Relaxed structures from a DFT study of Nb on Si's site at the Si core of the 90° Shockley partial in SiC (F-43m)

They can include metastable forms and reference structures, such as a clean host or a free molecule. Learned potentials proposed many of the starting structures, and made any amorphous part.

The defect in the dipole's cell (C288NbSi287, charge +1), relaxed in r2SCAN:
576
Lattice="15.0888 -15.1411 0.0158 16.9147 15.1411 -0.0209 0 0 12.3218" pbc="T T T"
Si 17.448 -12.279 0.011
C 12.054 -10.417 0.01
Si 13.836 -9.78 0.009
C 8.445 -7.882 0.017
C 13.825 -7.885 0.007
Si 15.61 -7.255 0.006
C 15.649 -5.364 0.005
C 20.929 -5.38 0.006
Si 22.701 -4.786 0.022
Si 6.593 -4.721 0.013
Si 17.438 -4.733 0.003
C 22.755 -2.901 0.024
C 27.843 -2.919 0.007
C 6.41 -2.82 0.01
C 12.216 -2.828 0.001
C 17.545 -2.844 0.001
Si 2.856 -2.191 0.013
Si 14.057 -2.199 0.002
C 2.605 -0.304 0.032
C 14.298 -0.315 0.004
Si 0.798 0.324 0.004
Si 5.981 0.42 0.015
C 16.279 2.211 -0.002
C 27.266 2.157 0.005
Si 18.082 2.843 -0.006
Si 29.041 2.827 -0.006
Si 12.824 2.895 -0.001
C 18.153 4.733 0.001
C 23.549 4.683 0.029
C 12.864 4.76 0.005
Si 25.352 5.326 0.005
Si 14.629 5.376 0.002
Si 19.949 5.353 0.005
C 9.339 7.241 -0.003
C 14.634 7.253 0.006
C 19.965 7.252 0.003
Si 11.104 7.851 0.019
Si 16.398 7.886 0
Si 21.752 7.88 0.008
C 11.081 9.713 0.047
C 16.36 9.773 -0.004
C 21.724 9.785 -0.003
Si 12.826 10.354 0.005
Si 18.122 10.408 -0.007
C 18.021 12.298 -0.014
Si 14.466 12.906 -0.017
Si 10.918 0.489 0.132
Si 23.544 2.755 0.065
Si 24.524 -2.325 0.17
C 25.057 -0.501 0.606
Si 8.806 0.521 1.185
C 26.589 -0.495 1.316
C 13.049 -12.936 1.547
C 14.737 -10.406 1.549
C 20.024 -10.356 1.533
Si 16.503 -9.769 1.548
C 11.133 -7.891 1.548
C 16.492 -7.884 1.545
C 21.775 -7.88 1.537
Si 12.934 -7.258 1.549
Si 23.546 -7.292 1.55
Si 18.262 -7.248 1.544
C 12.973 -5.355 1.549
C 18.295 -5.367 1.543
C 7.557 -5.295 1.549
Si 20.07 -4.752 1.545
Si 9.392 -4.7 1.528
Si 14.781 -4.731 1.547
C 20.154 -2.868 1.54
C 9.511 -2.776 1.543
C 14.891 -2.838 1.55
Si 16.708 -2.203 1.54
C 22.174 -0.381 1.489
C 16.941 -0.317 1.526
Si 18.766 0.312 1.498
Si 30.167 0.311 1.512
C 3.25 2.235 1.534
C 13.647 2.218 1.54
C 18.962 2.2 1.528
C 8.444 2.328 1.464
Si 20.796 2.804 1.534
Si 4.966 2.923 1.522
Si 15.428 2.85 1.54
Si 10.204 2.95 1.525
C 15.494 4.736 1.542
C 20.847 4.71 1.543
C 26.244 4.665 1.539
C 10.218 4.794 1.537
Si 6.693 5.408 1.508
Si 11.989 5.381 1.544
Si 17.275 5.368 1.541
C 17.289 7.258 1.541
C 22.668 7.253 1.55
Si 13.747 7.872 1.547
Si 19.068 7.889 1.541
C 13.712 9.747 1.549
C 19.037 9.787 1.536
Si 15.459 10.394 1.537
Si 20.812 10.43 1.54
C 15.366 12.279 1.524
Si 17.1 12.93 1.525
C 16.881 14.821 1.519
Si 14.809 -12.295 1.551
Si 11.132 -9.81 1.552
Si 7.547 -7.239 1.561
C 23.543 -5.446 1.558
Si 25.292 -4.839 1.625
C 3.799 -2.811 1.565
Si 21.928 -2.272 1.553
Si 26.964 -2.331 1.555
Si 11.399 -2.16 1.55
Si 5.562 -2.131 1.591
C 11.756 -0.302 1.591
C 5.318 -0.245 1.611
Si 13.508 0.329 1.559
Si 3.457 0.353 1.567
Si 26.268 2.724 1.552
Si 22.654 5.326 1.568
C 11.988 7.241 1.556
C 25.263 -2.996 1.715
C 24.384 2.107 1.657
Si 23.921 0.231 1.869
C 9.091 -0.277 2.903
C 29.274 -0.337 3.011
Si 21.344 0.269 3.019
Si 27.398 0.263 2.963
Si 7.571 2.955 3.019
C 7.577 4.805 3.041
C 15.709 -12.926 3.09
Si 17.455 -12.282 3.094
C 12.05 -10.425 3.089
C 17.392 -10.399 3.087
Si 13.833 -9.785 3.088
Si 19.144 -9.753 3.083
C 8.444 -7.886 3.098
C 13.826 -7.889 3.087
C 19.131 -7.884 3.083
Si 15.61 -7.257 3.085
Si 20.895 -7.271 3.08
Si 10.243 -7.247 3.091
C 15.651 -5.367 3.085
C 20.905 -5.415 3.084
C 10.271 -5.322 3.086
Si 22.671 -4.845 3.092
Si 12.097 -4.713 3.093
Si 17.437 -4.734 3.083
Si 6.651 -4.638 3.096
C 22.678 -3.02 3.089
C 27.846 -2.905 3.102
C 12.199 -2.813 3.112
C 17.542 -2.847 3.081
C 6.647 -2.663 3.087
Si 2.848 -2.196 3.097
Si 14.049 -2.193 3.098
Si 19.332 -2.222 3.077
Si 8.617 -2.104 3.052
C 2.614 -0.305 3.09
C 14.301 -0.309 3.111
C 19.55 -0.334 3.056
Si 0.812 0.325 3.072
Si 10.871 0.349 3.096
Si 16.111 0.325 3.085
C 11.014 2.236 3.059
C 16.286 2.212 3.078
C 21.659 2.157 3.096
C 27.241 2.162 3.065
C 5.816 2.358 3.066
Si 18.089 2.842 3.073
Si 29.03 2.816 3.061
Si 12.792 2.855 3.076
C 12.845 4.733 3.083
C 18.159 4.736 3.078
C 23.546 4.681 3.129
Si 25.352 5.323 3.087
Si 9.341 5.401 3.073
Si 14.619 5.362 3.082
Si 19.957 5.358 3.083
C 14.628 7.243 3.085
C 9.338 7.252 3.082
C 19.977 7.266 3.08
Si 11.107 7.846 3.102
Si 16.394 7.881 3.081
Si 21.771 7.904 3.086
C 11.09 9.698 3.129
C 16.357 9.769 3.077
C 21.763 9.832 3.075
Si 12.825 10.357 3.095
Si 18.119 10.405 3.075
C 18.015 12.295 3.068
Si 14.461 12.915 3.056
Si 6.004 0.51 3.215
Si 23.533 2.756 3.186
Si 24.358 -2.349 3.267
C 23.846 -0.514 3.731
Si 8.099 0.517 4.255
C 22.307 -0.502 4.404
C 26.732 -0.382 4.548
C 8.435 2.323 4.548
C 13.035 -12.94 4.623
Si 14.803 -12.301 4.628
C 14.733 -10.411 4.629
C 20.026 -10.36 4.63
Si 11.151 -9.788 4.631
Si 16.501 -9.773 4.627
C 11.145 -7.881 4.627
C 16.489 -7.887 4.626
C 21.777 -7.879 4.62
Si 12.94 -7.255 4.627
Si 18.259 -7.252 4.623
Si 23.547 -7.283 4.637
Si 7.544 -7.235 4.638
C 12.981 -5.358 4.626
C 18.29 -5.374 4.624
C 23.545 -5.429 4.644
C 7.551 -5.299 4.633
Si 20.064 -4.765 4.623
Si 9.369 -4.672 4.629
Si 14.785 -4.732 4.626
C 20.14 -2.892 4.62
C 3.804 -2.829 4.624
C 14.901 -2.843 4.628
C 9.411 -2.74 4.634
Si 21.91 -2.329 4.611
Si 26.958 -2.274 4.632
Si 16.711 -2.204 4.623
Si 5.569 -2.141 4.632
C 16.943 -0.318 4.621
Si 3.41 0.339 4.646
Si 13.444 0.34 4.647
Si 18.747 0.316 4.603
Si 30.147 0.308 4.571
C 3.249 2.231 4.621
C 13.637 2.22 4.62
C 18.95 2.206 4.617
Si 15.425 2.847 4.617
Si 20.777 2.82 4.621
Si 26.338 2.804 4.638
Si 4.971 2.915 4.62
Si 10.193 2.903 4.598
C 15.493 4.734 4.621
C 20.84 4.721 4.627
C 26.279 4.71 4.623
C 10.214 4.766 4.608
Si 22.647 5.34 4.649
Si 6.695 5.405 4.593
Si 11.983 5.37 4.626
Si 17.275 5.365 4.619
C 11.986 7.234 4.638
C 17.289 7.256 4.62
C 22.665 7.261 4.631
Si 13.746 7.866 4.627
Si 19.069 7.886 4.62
C 13.714 9.74 4.628
C 19.036 9.781 4.614
Si 15.459 10.395 4.616
Si 20.812 10.422 4.615
C 15.364 12.285 4.603
Si 17.101 12.931 4.604
C 16.883 14.824 4.585
Si 25.301 -4.827 4.684
C 25.277 -2.976 4.74
Si 11.311 -2.157 4.656
C 5.158 -0.279 4.68
C 11.578 -0.272 4.695
C 24.556 2.141 4.741
Si 24.988 0.257 4.954
C 7.82 -0.284 5.96
Si 21.517 0.26 6.048
Si 8.319 -2.138 6.093
C 19.638 -0.337 6.102
C 29.357 -0.341 6.126
Si 27.564 0.262 6.082
C 21.691 2.159 6.138
C 5.87 2.259 6.143
Si 7.583 2.94 6.1
C 7.576 4.792 6.127
Si 9.343 5.388 6.147
C 18.027 12.299 6.146
Si 14.465 12.906 6.143
C 15.705 -12.926 6.17
Si 17.452 -12.282 6.171
C 12.055 -10.419 6.171
C 17.392 -10.396 6.168
Si 13.836 -9.782 6.17
Si 19.144 -9.739 6.162
C 8.444 -7.88 6.178
C 13.827 -7.887 6.168
C 19.136 -7.867 6.163
Si 15.611 -7.256 6.167
Si 20.906 -7.252 6.161
Si 10.245 -7.247 6.165
C 15.652 -5.365 6.166
C 20.929 -5.38 6.166
C 10.278 -5.332 6.152
Si 22.702 -4.786 6.183
Si 6.599 -4.695 6.172
Si 12.099 -4.72 6.163
Si 17.439 -4.733 6.164
C 22.755 -2.901 6.185
C 27.842 -2.919 6.168
C 6.524 -2.802 6.168
C 12.207 -2.827 6.162
C 17.549 -2.844 6.161
Si 2.868 -2.194 6.172
Si 14.048 -2.198 6.163
Si 19.345 -2.22 6.153
C 2.609 -0.307 6.192
C 14.297 -0.315 6.164
Si 0.802 0.322 6.164
Si 16.099 0.324 6.152
Si 6.043 0.367 6.175
C 16.279 2.212 6.159
C 27.266 2.156 6.166
C 11.071 2.345 6.152
Si 18.082 2.844 6.155
Si 23.544 2.756 6.226
Si 29.041 2.826 6.155
Si 12.825 2.899 6.16
C 18.154 4.734 6.162
C 23.549 4.684 6.19
C 12.866 4.763 6.166
Si 25.351 5.329 6.166
Si 14.63 5.378 6.163
Si 19.95 5.355 6.166
C 9.339 7.241 6.157
C 14.636 7.254 6.167
C 19.967 7.254 6.163
Si 11.104 7.851 6.18
Si 16.399 7.887 6.161
Si 21.755 7.887 6.168
C 11.081 9.713 6.208
C 16.362 9.774 6.157
C 21.731 9.791 6.158
Si 12.826 10.354 6.166
Si 18.124 10.409 6.154
Si 24.524 -2.325 6.331
Si 10.917 0.501 6.297
C 25.056 -0.501 6.767
Si 8.813 0.512 7.315
C 26.589 -0.495 7.477
C 9.417 -2.735 7.596
C 8.446 2.321 7.624
C 13.049 -12.937 7.707
Si 14.809 -12.296 7.71
C 14.737 -10.407 7.709
C 20.028 -10.363 7.69
Si 11.132 -9.81 7.712
Si 16.503 -9.77 7.707
C 11.135 -7.893 7.705
C 16.492 -7.884 7.706
C 21.775 -7.88 7.698
Si 12.935 -7.26 7.707
Si 23.546 -7.292 7.71
Si 7.545 -7.233 7.72
Si 18.262 -7.248 7.704
C 12.975 -5.358 7.706
C 18.296 -5.367 7.704
C 23.543 -5.446 7.72
C 7.552 -5.294 7.709
Si 20.07 -4.752 7.706
Si 9.371 -4.667 7.665
Si 14.782 -4.732 7.705
C 20.154 -2.868 7.701
C 3.821 -2.811 7.717
C 14.895 -2.839 7.704
Si 21.928 -2.272 7.714
Si 26.964 -2.331 7.716
Si 11.355 -2.153 7.683
Si 16.71 -2.203 7.698
Si 5.603 -2.141 7.726
C 22.174 -0.381 7.65
C 11.757 -0.3 7.749
C 16.942 -0.317 7.686
Si 3.467 0.348 7.721
Si 13.506 0.329 7.719
Si 18.767 0.312 7.659
Si 30.167 0.311 7.671
C 3.255 2.232 7.693
C 13.648 2.219 7.701
C 18.962 2.201 7.689
Si 26.267 2.725 7.713
Si 20.797 2.805 7.694
Si 4.975 2.911 7.673
Si 10.2 2.949 7.684
Si 15.428 2.851 7.701
C 15.495 4.736 7.703
C 20.847 4.711 7.704
C 26.244 4.665 7.7
C 10.218 4.795 7.699
Si 22.654 5.328 7.728
Si 6.693 5.408 7.666
Si 11.989 5.381 7.705
Si 17.275 5.368 7.702
C 11.988 7.242 7.717
C 17.29 7.259 7.702
C 22.668 7.254 7.711
Si 13.747 7.872 7.708
Si 19.07 7.891 7.701
C 13.712 9.748 7.709
C 19.04 9.788 7.697
Si 15.459 10.394 7.697
Si 20.817 10.431 7.696
C 15.366 12.279 7.684
Si 17.101 12.93 7.683
C 16.881 14.821 7.678
Si 25.292 -4.839 7.786
C 5.329 -0.255 7.771
C 24.384 2.107 7.817
C 25.263 -2.996 7.876
Si 23.921 0.231 8.03
C 9.088 -0.272 9.049
Si 8.61 -2.095 9.149
Si 27.398 0.263 9.124
C 15.709 -12.926 9.249
C 12.05 -10.425 9.249
C 17.392 -10.399 9.246
Si 13.834 -9.785 9.248
Si 19.144 -9.753 9.239
C 13.826 -7.889 9.247
C 19.131 -7.884 9.242
Si 15.61 -7.257 9.245
Si 20.895 -7.271 9.24
Si 10.243 -7.246 9.24
C 15.651 -5.367 9.245
C 20.905 -5.415 9.246
C 10.27 -5.318 9.22
Si 12.098 -4.712 9.243
Si 17.437 -4.734 9.243
C 12.2 -2.812 9.242
C 17.543 -2.847 9.24
Si 2.849 -2.196 9.242
Si 14.051 -2.193 9.244
Si 19.333 -2.222 9.238
C 2.613 -0.305 9.244
C 19.55 -0.334 9.217
C 29.274 -0.337 9.171
Si 0.811 0.325 9.229
Si 10.869 0.35 9.248
Si 16.113 0.325 9.245
Si 21.344 0.269 9.179
C 11.014 2.236 9.22
C 16.287 2.212 9.238
C 27.241 2.162 9.226
C 5.816 2.36 9.228
Si 18.089 2.842 9.234
Si 29.03 2.816 9.221
Si 12.792 2.855 9.236
Si 7.572 2.961 9.166
C 12.845 4.734 9.244
C 18.16 4.736 9.239
C 7.577 4.808 9.201
Si 25.352 5.323 9.247
Si 9.342 5.402 9.233
Si 14.619 5.363 9.242
Si 19.957 5.358 9.243
C 14.628 7.243 9.246
C 9.338 7.252 9.243
C 19.977 7.266 9.241
Si 16.394 7.881 9.241
Si 21.771 7.904 9.246
C 16.357 9.769 9.238
C 21.763 9.833 9.238
Si 18.119 10.405 9.234
C 18.015 12.295 9.223
Si 14.461 12.915 9.216
Si 17.455 -12.281 9.25
C 8.444 -7.885 9.257
Si 22.671 -4.845 9.253
Si 6.65 -4.638 9.253
C 22.678 -3.019 9.25
C 27.846 -2.905 9.263
C 6.646 -2.661 9.259
C 14.304 -0.309 9.27
C 21.659 2.157 9.257
Si 23.533 2.756 9.346
C 23.546 4.682 9.29
Si 11.107 7.847 9.263
C 11.09 9.698 9.29
Si 12.825 10.357 9.255
Si 24.358 -2.349 9.428
Si 5.987 0.512 9.365
C 23.846 -0.514 9.892
Si 8.086 0.542 10.372
C 22.307 -0.502 10.565
C 9.494 -2.77 10.688
C 26.733 -0.382 10.709
Si 30.146 0.308 10.731
C 8.434 2.332 10.704
C 16.883 14.824 10.744
C 13.035 -12.94 10.783
Si 14.803 -12.3 10.788
C 14.733 -10.41 10.789
C 20.023 -10.353 10.788
Si 11.15 -9.787 10.79
Si 16.501 -9.772 10.787
C 11.144 -7.878 10.783
C 16.489 -7.887 10.787
C 21.777 -7.877 10.782
Si 12.94 -7.253 10.785
Si 18.259 -7.252 10.783
Si 23.547 -7.282 10.798
Si 7.545 -7.242 10.797
C 12.979 -5.355 10.782
C 18.29 -5.374 10.784
C 23.545 -5.429 10.806
C 7.554 -5.298 10.794
Si 20.063 -4.765 10.784
Si 25.301 -4.827 10.845
Si 9.385 -4.704 10.769
Si 14.785 -4.731 10.784
C 20.139 -2.892 10.782
C 3.782 -2.83 10.778
C 14.898 -2.842 10.783
Si 21.91 -2.328 10.772
Si 26.958 -2.274 10.793
Si 11.363 -2.159 10.791
Si 16.711 -2.203 10.781
Si 5.528 -2.13 10.771
C 5.144 -0.27 10.836
C 11.583 -0.275 10.849
C 16.944 -0.318 10.781
Si 3.394 0.344 10.803
Si 13.45 0.341 10.806
Si 18.747 0.316 10.764
C 3.244 2.235 10.781
C 13.636 2.22 10.781
C 18.95 2.206 10.778
Si 15.426 2.847 10.777
Si 20.777 2.819 10.782
Si 26.338 2.804 10.798
Si 4.962 2.928 10.775
Si 10.195 2.905 10.756
C 15.492 4.734 10.782
C 20.84 4.721 10.788
C 26.279 4.71 10.783
C 10.214 4.766 10.77
Si 22.647 5.338 10.81
Si 6.694 5.407 10.753
Si 11.984 5.37 10.786
Si 17.275 5.365 10.78
C 11.986 7.234 10.799
C 17.288 7.255 10.781
C 22.665 7.26 10.792
Si 13.746 7.866 10.788
Si 19.067 7.885 10.781
C 13.714 9.74 10.789
C 19.033 9.78 10.775
Si 15.459 10.395 10.776
Si 20.807 10.421 10.772
C 15.365 12.285 10.763
Si 17.101 12.932 10.762
C 25.278 -2.976 10.901
C 24.557 2.141 10.902
Si 24.988 0.257 11.115
C 7.742 -0.177 12.117
Si 21.516 0.26 12.209
Si 27.564 0.262 12.243
C 15.702 -12.925 12.331
C 17.391 -10.394 12.329
Si 19.142 -9.735 12.323
C 19.136 -7.865 12.324
Si 10.247 -7.253 12.326
Si 20.906 -7.251 12.322
C 10.282 -5.334 12.312
Si 12.106 -4.722 12.324
Si 19.343 -2.22 12.314
Nb 8.337 -2.11 12.26
C 19.638 -0.337 12.263
C 29.358 -0.341 12.287
Si 16.1 0.324 12.313
C 21.691 2.158 12.299
C 5.848 2.289 12.305
C 11.066 2.336 12.313
Si 7.577 2.942 12.259
C 7.574 4.792 12.288
Si 9.342 5.389 12.308
